Computed values

| formula | space group | method | ion-clamped dielectric constant (r²SCAN) | experiment |
|---|---|---|---|---|
| Sr5Ta4O15 | P-3m1 | r²SCAN | 4.22 | - |
| CdGa2SiN4 | I-42m | r²SCAN | 5.46 | - |
| TlBiO2 | C2/c | r²SCAN | 5.56 | - |
| ScVO4 (scandium vanadate) | P2/c | r²SCAN | 6.02 | - |
| LiBeBO3 | P-1 | r²SCAN | 2.63 | - |
| Sr2ZnAsP | Cmc21 | r²SCAN | 8.69 | - |
| Zn2GeO4 (zinc germanate) | Pnma | r²SCAN | 3.36 | - |
| cubic barium tin oxide | - | r²SCAN | 4.31 | electronic permittivity 3.39 (cubic perovskite, single crystal) |
| BaAgP | P63/mmc | r²SCAN | 10.78 | - |
| NaSb(PO4)2 | R-3 | r²SCAN | 2.86 | - |
| AsS2 | P21 | r²SCAN | 7.40 | - |
| Y2P4O13 | C2/c | r²SCAN | 2.76 | - |
| Ca2P6O17 | P21 | r²SCAN | 2.29 | - |
| Ba3SrNb2O9 | P-3m1 | r²SCAN | 4.23 | - |
| HgGa4As4Se | R3m | r²SCAN | 12.05 | - |
| Bi2Pt2O7 | Fd-3m | r²SCAN | 8.46 | - |
| Cs2Ag2ZrTe4 | C222 | r²SCAN | 5.70 | - |
| CaSb4Te7 | P-3m1 | r²SCAN | 24.69 | - |
| Er2ZnS4 | Pnma | r²SCAN | 5.54 | - |
| Tl2BaO2 | R-3m | r²SCAN | 6.58 | - |
| LaHfSbO6 | P312 | r²SCAN | 3.80 | - |
| spinel MgSc2Te4 | - | r²SCAN | 8.35 | - |
| In3AlO6 | R-3 | r²SCAN | 3.99 | - |
| CsPrHgSe3 | Cmcm | r²SCAN | 5.69 | - |